Computed values

## amorphous InGaZnO4, Zn atom (bonded to 4 O; 3.62 Å from the defect) at an O vacancy (charge +2; the missing O was bonded to 2 Ga and 1 Zn; nearest metals Ga at 1.6 Å, Zn at 1.9 Å, Zn at 2.5 Å, Ga at 2.8 Å and Zn at 3.1 Å)
HSE06 on r2SCAN geometries results
remark: such values missed their lab check; a learned potential made the glass; includes a lasting rearrangement of the glass
QCC C_Q for Zn-67: -16.9 MHz